Simulation summary

Crystal  Symmetry  Case  Theory  Remark  Result
B5P2As2Sb  R3m  -  r2SCAN meta-GGA  without LO-TO splitting  highest zone-center phonon 794 cm-1
hexagonal Sc₃NiGa₃Si₂  P-62m  -  r2SCAN meta-GGA  -  resistivity at 300 K 32.0 μΩ cm
triclinic KCaI₂Br  P1  -  GGA-PBEsol  -  computed band gap 4.15 eV
monoclinic CaHfF₆  C2/m  -  DFT-LDA  -  volume 18.2 Å³/atom
monoclinic Ba₄As₂ClBr  P2/m  using the Sr₄As₂ClBr cell parameters  r2SCAN meta-GGA  -  lowest optical phonon at the zone centre (negative if imaginary) 36.96 cm⁻¹
tetragonal K₆Au₄BrCl  I4/mmm  -  mBEEF  -  formation energy -0.94 eV/atom
cubic TaFeAuAl  F-43m  -  HSE06 hybrid DFT  not the ground state  density of states within about 0.2 eV of the Fermi level 0.356 states/eV per atom; spin polarisation near the Fermi level -39.66 %; largest spin moment on one atom 2.650 μB
monoclinic K₂MoO₂S₂  C2/c  -  HSE12s  -  computed band gap 3.06 eV
rhombohedral In₃BPSb₃  R3m  using the In₃BAsSb₃ cell parameters  GGA-PBEsol  -  density of states within about 0.2 eV of the Fermi level 0.109 states/eV per atom
tetragonal YLuZnIn  I4/mmm  -  r2SCAN+rVV10+SOC  -  density of states within about 0.4 eV of the Fermi level 0.547 states/eV per atom; energy of mixing from Y2ZnIn and Lu2ZnIn in the P4/mmm structure 2.437 meV/atom
tetragonal Au₄Sn  I-42m  -  HSE06 hybrid DFT  -  density of states within about 0.4 eV of the Fermi level 0.184 states/eV per atom; highest zone-centre vibration of the computed cell 175.0 cm⁻¹
monoclinic Na₂TeSOF₄  Cm  -  OFR2  -  hole mass (harmonic mean over directions) 3.024 m_e
rhombohedral Mo₂AuC  R-3m  -  HSE06 hybrid DFT  -  density of states within about 0.2 eV of the Fermi level 0.481 states/eV per atom; mean Fermi velocity 4.918 10⁵ m/s
tetragonal TiNb₅W₂Al₄  I4mm  -  MACE-MPA-0 (machine-learned potential)  doubtful: the cells may differ in a second way, such as a distortion that only some of them made, so their differences needn't come from the stated change; without LO-TO splitting  highest zone-center phonon 307 cm-1
orthorhombic Nb₆Cu₃Ag  Amm2  -0.75% isotropic strain within the (010) plane  HSE06 hybrid DFT  -  volume 16.0 Å³/atom
hexagonal SnNi₃Ge₂  P6/mmm  -  GGA-PBEsol  -  formation energy -0.30 eV/atom